AgCuIn2Se4 [I-42m, #121]; HSE06; electron effective mass: 0.07 m₀
ordered WS1.4Se0.6 [Cm, #8], free-standing 2D crystal, 1 layer; r2SCAN+D3(BJ); electron effective mass: 0.31 m₀
Zn4SiGe3O12 [P-1]; r2SCAN; electron effective mass: 0.27 m₀
SrTeH6 [C2/m]; LDA (remark: doubtful); electron effective mass: 0.22 m₀